First-principles data

Crystal & Space group & Case & Functional & Remark & Result \\
\hline
gas-phase ligand-exchange reaction Si(OCH$_{3}$)$_{4}$ + Zn(C$_{2}$H$_{5}$)$_{2}$ → Si(CH$_{2}$CH$_{3}$)(OCH$_{3}$)$_{3}$ + Zn(C$_{2}$H$_{5}$)(CH$_{3}$O) & - & - & transition-state theory with Eckart tunneling on PW6B95-D3(BJ)//ωB97X-D3(BJ) & not checked against measurements & log10 of the rate constant in cm³ molecule⁻¹ s⁻¹ (100 °C, high-pressure limit) -27.0; log10 of the rate constant in cm³ molecule⁻¹ s⁻¹ (200 °C, high-pressure limit) -24.8; log10 of the rate constant in cm³ molecule⁻¹ s⁻¹ (300 °C, high-pressure limit) -23.3; log10 of the rate constant in cm³ molecule⁻¹ s⁻¹ (400 °C, high-pressure limit) -22.3 \\
aqueous conversion of [Zr(C6H5O7)(OH)2(H2O)2]⁻ (capped octahedral, singlet, ligand bound by 1 alcohol O and 2 carboxyl O, protonated at carboxyl O) to [Zr(C6H5O7)(OH)2(H2O)]⁻ (octahedral, singlet, ligand bound by 1 alcohol O and 2 carboxyl O, protonated at carboxyl O) & - & balanced by liquid water; ligand, in any protonation state: citrate & ωB97M-V/SMD//B3LYP-D4 with no outer waters & not checked against measurements & standard Gibbs energy change at 25 °C -5.6 kJ/mol \\
bare Ir(111) surface & - & ordered monolayer of the phosphonic acid C12H27O3P (R-PO(OH)2 → RPO3* + H2, R = dodecyl), surface density 5.24 molecules per nm², 1 in each cell & BEEF-vdW on rev-vdW-DF2 geometries & not checked against measurements & work function of the uncoated surface 5.72 eV \\
amorphous In-Ga oxide (In:Ga = 1:5) & - & H atom (of a hydroxyl; nearest O at 0.982 and 1.76 Å; its O has Ga at 1.86 Å (which has 5 O), In at 2.26 Å (6 O)) at interstitial H (charge +1; as a hydroxyl; nearest metals Ga at 2.3 Å, Ga at 2.5 Å, Ga at 2.7 Å, In at 2.9 Å and In at 3.1 Å) & LAK on r2SCAN geometries & such values missed their lab check, which had only other elements; a learned potential made the glass & quadrupole coupling C_Q of ²H 0.236 MHz; field-gradient asymmetry η 0.03 \\
amorphous ternary oxide containing indium and gallium in a mole ratio of 2 to 1 & - & O atom (bonded to 1 In and 2 Ga; to 2 In and 2 Ga without the defect; 2.61 Å from the defect) at interstitial H (charge -1; as a hydroxyl; nearest metals In at 2.6 Å, In at 2.6 Å, In at 2.6 Å, Ga at 2.8 Å and In at 2.9 Å) & LAK on r2SCAN geometries & such values missed their lab check; a learned potential made the glass; it may ionize in a larger cell; metals trap two of the electrons, and in HSE06 such forms are almost never as stable as charge +1 & quadrupole coupling C_Q of ¹⁷O 4.80 MHz \\
NH$_{2}$/NH-terminated β-Si$_{3}$N$_{4}$(0001) (6.0 NH$_{2}$ nm⁻², 6.0 NH nm⁻²) & - & reaction N-H* + MoCl5 → N-MoCl4* + HCl (first ligand exchange), slab model with a 1.50 nm² lateral cell & HSE06-D3(BJ)//r2SCAN+rVV10 with a ωB97M-V cluster correction & r2SCAN+rVV10 missed its lab check on barriers; a lower path may exist & activation barrier (largest rise from a minimum to a saddle) 0.39 eV; transition-state energy (relative to the separated reactants) -1.06 eV \\
a bilayer of α-In2Se3-type Ga2Te3 (fourfold side down) sliding from AbBcA BaAcB to AbBcA CbBaC stacking & - & sites lettered from the bottom, anions in capitals & r2SCAN+rVV10 & not checked against measurements & magnitude of the electrostatic potential step across a lone α-In2Se3-type Ga2Te3 layer on this lattice 0.88 V \\
MgO & Fm$\bar{3}$m, cubic & Fe$_\text{Mg}$, overall spin moment 4 μB when the defect charge is +2, 5 μB when it is +1 & HSE06 & such barriers missed their lab check, and real ones can be far lower & classical capture barrier from the configuration-coordinate curves (hole capture at charge +1) 0.22 eV \\
equilibrium between [Sr(H$_{3}$SiO$_{4}$)(H$_{2}$O)$_{6}$]⁺ + H$_{2}$O and [Sr(H$_{3}$SiO$_{4}$)(OH)(H$_{2}$O)$_{6}$] + H⁺ in water & - & ligand, in any protonation state: silicate & PBE0-D3(BJ)/SMD//B3LYP-D4 with no outer waters and a literature proton hydration energy & the same calculation in ωB97M-V/SMD missed its lab check; the method's mean absolute error on like measurements is 4.1 log units & pKa at 25 °C 16.3 \\
elementary step SiCl$_{2}$OCH$_{3}$(ad) → CH$_{3}$O(ad) + SiCl$_{2}$(ad) on HfSi(210) terminated by Si atoms (axis order b < c < a) & - & - & optB88-vdW//rev-vdW-DF2 & the same calculation in rev-vdW-DF2 missed its lab check & activation barrier from the adsorbed reactant 0.60 eV \\
Y/P-codoped HfO$_{2}$ in the antipolar Pbca phase, 9.38 cation% Y and 9.38 cation% P & - & stress-free, Hf$_{26}$Y$_{3}$P$_{3}$O$_{64}$ SQS supercell, one configuration & r2SCAN & not checked against measurements & energy relative to the monoclinic phase 64.5 meV per formula unit \\
4H-SiC & - & Si$_\text{C}$–Ti$_\text{Si}$ complex, 4H polytype, charge +1, spin 1/2, on the quasi-cubic site of C and the quasi-cubic site of Si, about C3v symmetry, nucleus: Ti with 4 C at 1.97 to 2.16 Å and 4 Si at 2.49 to 2.57 Å, part of the defect, 2.49 Å from the atom with the most spin & r2SCAN on HSE06 geometries & transition-metal guests' couplings missed their lab check; much of the isotropic part may be the PAW potential's error; the orbital term is left out, and may be large; in a test radical the isotropic part was over 25% off the all-electron value & isotropic ⁴⁷Ti hyperfine coupling a 1.96 MHz \\
CoSi$_{2}$ & Fm$\bar{3}$m, cubic & Sc$_\text{Co}$, chemical potentials bounded by the elemental phases or spontaneous vacancy formation, competing compounds not considered & optB86b-vdW on r2SCAN geometries & not checked against measurements & solution energy (Co-rich, Sc from bulk Sc) 2.97 eV; solution energy (Si-rich, Sc from bulk Sc) 1.62 eV \\
reaction Hf(N(CH3)2)3(NH2)(Cp)* → Hf(HN(CH3)2)(N(CH3)2)2Cp(NH)* on Hf/N-terminated HfN(100) & - & - & optB88-vdW//rev-vdW-DF2 & the same calculation in rev-vdW-DF2 missed its lab check; a much lower path may exist & activation barrier from the adsorbed reactant 1.98 eV \\
bare Si(100), with buckled dimers (p(2×2)) & - & one impact of a neutral 25 eV Ar atom, incident at 55° from the normal, on a line that passes 0.80 Å from Si at the top and 1.31 Å from Si 1.4 Å below the top, slab at 0 K & r2SCAN molecular dynamics & not checked against measurements; one trajectory, not a mean & kinetic energy of the reflected Ar 9.41 eV; share of its energy that the reflected Ar keeps 37.6 %; exit angle of the reflected Ar (from the normal) 62 degrees; scattering angle of the reflected Ar (from its incident direction) 68 degrees \\
amorphous SiCN:H with a hydrogen content of 21 at.% (simulation cell Si$_{46}$N$_{32}$C$_{26}$H$_{28}$) & - & reaction Si-N + H2 → Si-H + H-N of one molecule with one Si-N bond, one typical 1.74 Å Si–N bond, bonded neighbours: 2 N and 2 C for the target Si, 3 Si for the outgoing N, whose back-bonds lie at 90° and 129° to the bond & r2SCAN on r2SCAN+rVV10 geometries & barely checked against measurements; the glass is a bond-switching model; other bonds change too; this glass's gap and easiest reactions may be those of defects; probably about 0.2 eV too low, to judge by coupled cluster on molecules; the highest of 2 saddles; the attacked bond doesn't fully break & transition-state energy (relative to the free gas and the empty glass) 2.53 eV; activation barrier (from the molecule's lowest state beside the bond) 0.86 eV \\